Computed values

BaRhNbO<sub>6</sub> (space group C2) by r²SCAN => formation energy -2.16 eV per atom
CoZr6Cl15 (space group Im-3m) by r²SCAN => bulk modulus 33 GPa
LaZn (space group Cmcm) by r²SCAN => states at the Fermi level per eV per atom of its element (La 5d) 1.33, states at the Fermi level per eV per atom of its element (La 4f) 0.13, states at the Fermi level per eV per atom of its element (Zn 3d) 0.013
Rb<sub>3</sub>MoF<sub>7</sub> (space group Cm) by r2SCAN+U => distance to the next valence band of its spin 0.00 eV, distance to the valence top of the other spin 1.81 eV
LaPd<sub>6</sub>Bi (space group P4/mmm) by r²SCAN (remark: metallic, and in good metals electrons carry most of the heat) => bulk over shear modulus 3.04, longitudinal sound speed 4.02 km/s, transverse sound speed 1.92 km/s, mean sound speed 2.16 km/s, Debye temperature 246 K, minimum lattice thermal conductivity 0.64 W/(m K)
Sc<sub>2</sub>AuS (space group Cmcm) by r²SCAN => nearest neighbours (Sc–S) 2.57 Å, nearest neighbours (Sc–Au) 2.74 Å
Hf<sub>4</sub>In<sub>5</sub>Al (space group P4/m) by r²SCAN => resistivity times mean free path along worst axis 21.8 ×10⁻¹⁶ Ω m²
Y<sub>3</sub>Ir<sub>2</sub> (space group R-3c) by r²SCAN => reflectance (450 nm) 49 %, reflectance (550 nm) 47 %, reflectance (633 nm) 48 %, reflectance (650 nm) 48 %
C22H18O6 (space group C2) by r2SCAN+rVV10 shifted to the HSE06 gap => onset of direct absorption at 1 per μm 3.45 eV, calculated onset above band gap 0.24 eV, onset of direct absorption at 10 per μm 3.62 eV, direct absorption at 589 nm 0.00 per μm, efficiency of an ideal solar cell 0.5 μm thick by direct absorption 1.6 %
K<sub>2</sub>AgEuCl<sub>6</sub> (space group R-3m) by HSE06 => calculated least direct gap 1.12 eV
Ba<sub>3</sub>Ge<sub>5</sub> (space group Cmcm) by r²SCAN => unscreened plasma energy of free electrons 2.18 eV, least unscreened plasma energy over polarisations 2.10 eV, lowest plasmon 11.62 eV, sunlight absorbed by an opaque piece 59 %, daylight through a 10 nm film 34 %, width of hyperbolic range 0.00 eV
Sc2Ir2Zn (space group Immm) by r²SCAN => absorption of a small sphere in water (400 to 700 nm) 13 μm²/μm³, absorption of a small sphere in water (700 to 1350 nm) 6.1 μm²/μm³